{"compound": "monoclinic Ga₂Al₂N₃As", "space_group": "Cm", "method": "AM05", "electronic density of states near the Fermi level (within about 0.4 eV) [states/eV per atom]": 0.047}
{"compound": "Y3Hg2In", "space_group": "P4/mmm", "method": "LDA (VWN)", "electronic density of states near the Fermi level (within about 0.4 eV) [states/eV per atom]": 0.851}
{"compound": "orthorhombic AgKCsF₅", "space_group": "Pmmm", "method": "DFT-PBEsol", "electronic density of states near the Fermi level (within about 0.4 eV) [states/eV per atom]": 0.437, "highest zone-center phonon frequency of the computed cell [1/cm]": 497.2}
{"compound": "tetragonal ordered Mg₂.₅Cd₀.₅Pt₂Au", "space_group": "I4/mmm", "system": "at 5 GPa", "method": "DFT (LDA)", "electronic density of states near the Fermi level (within about 0.4 eV) [states/eV per atom]": 0.234}
{"compound": "tetragonal ZrTe", "space_group": "P4/nmm", "method": "r2SCAN+D3(BJ)", "electronic density of states near the Fermi level (within about 0.4 eV) [states/eV per atom]": 0.522}
{"compound": "trigonal Bi₂AgPt", "space_group": "P3̄m1", "method": "DFT-HSE06", "electronic density of states near the Fermi level (within about 0.4 eV) [states/eV per atom]": 0.302}
{"compound": "Cr4In", "space_group": "P-1", "method": "rev-vdW-DF2", "electronic density of states near the Fermi level (within about 0.4 eV) [states/eV per atom]": 0.851}
{"compound": "orthorhombic Ru₃Co₃Ta₂", "space_group": "Fmmm", "method": "DFT-r2SCAN", "electronic density of states near the Fermi level (within about 0.4 eV) [states/eV per atom]": 0.972, "highest zone-center phonon frequency of the computed cell [1/cm]": 272.6, "formation energy referenced to the Pm3̄m phases of TaCo₃ and TaRu₃ [meV/atom]": 26.60}
{"compound": "orthorhombic ordered Hf₀.₅Zr₀.₅AuAl", "space_group": "Amm2", "method": "HSEsol", "remark": "doubtful: the cells may differ in a second way, such as a distortion that only some of them made, so their differences needn't come from the stated change", "electronic density of states near the Fermi level (within about 0.4 eV) [states/eV per atom]": 0.221}
{"compound": "trigonal Al₂Mo₃Ta₃C₄", "space_group": "P3̄m1", "method": "r2SCAN+SOC", "electronic density of states near the Fermi level (within about 0.4 eV) [states/eV per atom]": 0.451}
{"compound": "NaLi2Se9", "space_group": "Imm2", "method": "DFT-PBEsol", "electronic density of states near the Fermi level (within about 0.4 eV) [states/eV per atom]": 0.263, "Hill shear modulus [GPa]": 13.15, "polycrystalline Young's modulus (Hill) [GPa]": 34.14, "ν (Hill average)": 0.298, "speed of sound (longitudinal, polycrystalline) [km s⁻¹]": 3.149, "transverse sound velocity vt of the polycrystalline aggregate [km s⁻¹]": 1.690}
{"compound": "Nb3C2As", "space_group": "P63/mmc", "method": "DFT-HSE06", "electronic density of states near the Fermi level (within about 0.4 eV) [states/eV per atom]": 0.422}